PBEsol predicts that Zr on Al's site in alpha-Al2O3 [R-3c] (neutral, 1 unpaired electron) has a nearest-neighbor Zr–O distance of 1.98 angstrom, a distance between Zr and its 2nd closest neighboring O atom of 2.06 angstrom, an interatomic distance r(Zr–O) to the 3rd closest O atom of 2.08 angstrom, a 4th shortest Zr–O interatomic distance of 2.18 angstrom, a 5th shortest Zr–O interatomic distance of 2.18 angstrom and a 6th shortest Zr–O interatomic distance of 2.20 angstrom.